{"compound": "PdFe4Hf", "space_group": "F-43m", "system": "strained +6.75% in shear between [110] and [001]", "method": "TM", "net magnetic moment μ [μB/atom]": 1.46}
{"compound": "WMoO3", "space_group": "R3c", "method": "r2SCAN meta-GGA", "volume [Å^3/atom]": 10.5}
{"compound": "PbSn4GeSi2", "space_group": "Cm", "system": "biaxial ε_∥ = +3%, (001) plane", "method": "HSE06 hybrid DFT", "calculated energy band gap [eV]": 0.00}
{"compound": "Bi2O2Se", "space_group": "I4/mmm", "system": "-1% uniaxial strain along [100]", "method": "r2SCAN meta-GGA", "strain energy per atom [meV per atom]": 0.726, "uniaxial stress (+ tensile, − compressive) [GPa]": -1.269}